Simulation summary

Formula & Space group & Case & Method & Remark & Result \\
\hline
adsorbate-free MgO(100) & - & band of the C-H stretch of CH3 bonded to N (the 3rd highest in wavenumber of 3 such; 2 modes per cell) at the reacting site after the step SiMe3(NMe2) → SiMe3* + NMe2*, 1.4 nm² cell & rev-vdW-DF2 & the product may have lower forms & average bond length for the stretching mode 1.133 Å \\
gas-phase ion-pair formation e⁻ + ZrCl(NMe2) → ZrCl⁻ + NMe2⁺ (rearranged) + e⁻ & - & - & r²SCAN-D4//ωB97X-D3(BJ) & not checked against measurements; a ground state's spin is unsure & thermodynamic threshold (T = 0 K) 8.92 eV \\
zircon (ZrSiO4) & - & Zr vacancy neighboring a F atom occupying an O lattice site, in its lowest form at each charge & HSE06 & not checked against measurements & variation in defect formation energy with Fermi level at the top of the valence band, charge state -3, isotropic volume change of -1.5% 198 meV; variation in defect formation energy with Fermi level at the top of the valence band, charge state -3, isotropic volume change of +1.5% -240 meV; E_form(ε_biax = -2%) − E_form(ε_biax = 0), (001) plane, q = -3, EF = EV 105 meV; E_form(ε_biax = +2%) − E_form(ε_biax = 0), (001) plane, q = -3, EF = EV -351 meV; ΔE_form (-1% strain, uniaxial stress ∥ [100], q = -3, EF at VBM, most stable orientation) 30 meV; ΔE_form (+1% strain, uniaxial stress ∥ [100], q = -3, EF at VBM, most stable orientation) -82 meV \\
tetragonal (P42/nmc) HfO2 with Sn on 6.25% of the cation sites & - & clamped to the polar phase's (111) plane at 0% biaxial strain, in its own lowest orientation, one quasi-random Hf30Sn2O64 cell & r²SCAN+rVV10 & this method missed its lab check & film energy relative to the polar orthorhombic phase (Pca2_1) film 72.9 meV per formula unit \\
tantalum mononitride & P-62m, No. 189 & Li atom occupying a Ta lattice site, the lowest of the inequivalent sites & RPBE on r²SCAN geometries & not checked against measurements; may not be converged with the cell's size & Li impurity formation energy, referenced to bulk Li and bulk Ta 0.36 eV \\
one boron atom introduced into the amorphous Ti42Si8N50 structure & - & mean over cells, without zero-point energy & RPBE on rescaled r²SCAN geometries & not checked against measurements; a most stable site has a host atom moved to another place, and a lower one may have been missed; the glass itself settled at a site, which makes this unsure; a cell of the glass isn't fully settled; a learned potential made the glass & E_sol per atom at the most stable site, α-rhombohedral B reference -0.85 eV \\
oxygen vacancy (V_O) close to the interface of ZnO(11-20) with amorphous Al2O3 & - & 2.4 Å into the ZnO from interface 2, at a site bonded to 4 Zn & r2SCAN & one site in one model; shallow levels aren't counted & energetically favoured charge state with EF at the top of the ZnO valence band 2 e; stable charge state for the Fermi level at the ZnO conduction band minimum 0.00 e \\
Ga2O3 in the amorphous phase & - & O atom (bonded to 3 Ga at 1.79 to 1.95 Å), defect-free, quenched sample 8 & r²SCAN with semicore states & such values missed their lab check; a learned potential made the glass & ¹⁷O NMR quadrupolar coupling parameter C_Q 5.09 MHz \\
SiH2I on CoSi(100) (Co/Si termination) precovered by 1,4-diisopropyl-1,4-diazabutadiene at 0.6 per nm² & - & 1.56 nm² cell, iPr-dad: 1,4-diisopropyl-1,4-diazabutadiene & optB88-vdW//rev-vdW-DF2 & the same calculation in rev-vdW-DF2 missed its lab check on clean surfaces & formation energy relative to SiH4(g), HI(g) and H2(g) -2.70 eV \\
α-cristobalite SiO2(101) with 4.9 × 10¹⁴ NH2 cm⁻² & - & etch step (*O)3Si(NH2) + HF(g) + H2O(g) → (*O)2SiF(NH2) + *OH + H2O(g) (HF breaking the Si-O back bond, with H2O as the proton's relay), 1.63 nm² cell & RPBE//r²SCAN+rVV10 & r2SCAN+rVV10 missed its lab check on barriers; a lower path may exist; the surface is metastable, as it has a lower form & activation energy Ea with respect to the adsorbed reactant state 1.72 eV; saddle-point energy relative to the separated-reactant asymptote 0.98 eV; reverse barrier height measured from the adsorbed product state 0.15 eV \\
MgZn3Se4 & P-43m & interstitial H, an ordered alloy & r²SCAN with HSE06 band edges & a lower state may be missing & upper limit of the stable charge-state range 1 e; lowest thermodynamically stable charge state -1 e \\
wurtzite aluminum nitride & P6_3mc, No. 186 & Al vacancy neighboring an Y atom occupying an Al lattice site, charge -2, spin 1/2, about Cs symmetry, nucleus: N with 3 Al at 1.81 to 2.06 Å and 1 Y at 2.17 Å, 2.91 Å from the atom with the most spin & r²SCAN on HSE06 geometries & in a test radical the isotropic part was over 25% off the all-electron value & ¹⁴N isotropic hyperfine coupling constant 7.87 MHz; ¹⁴N anisotropic hyperfine constant b (A∥ = a + 2b) 2.98 MHz \\